{"compound": "Ag₃KLi₄S₄", "space_group": "#215", "method": "PBEsol", "volume [Å³ per atom]": 19}
{"compound": "ordered Ge₀.₂Si₀.₈", "space_group": "#166", "system": "+0.75% uniaxial strain parallel to [11̄00]", "method": "GFN1-xTB (tight binding)", "volume [Å³ per atom]": 22}
{"compound": "ordered Sn₀.₀₆₂₅Ge₀.₀₆₂₅Si₀.₈₇₅", "space_group": "#115", "method": "PET-OMat-S (machine-learned potential)", "volume [Å³ per atom]": 21}
{"compound": "AlO₈Sc₃Zn₂", "space_group": "#166", "system": "(0001) in-plane biaxial strain of +1%", "method": "rigid-ion Morse (force field)", "volume [Å³ per atom]": 11}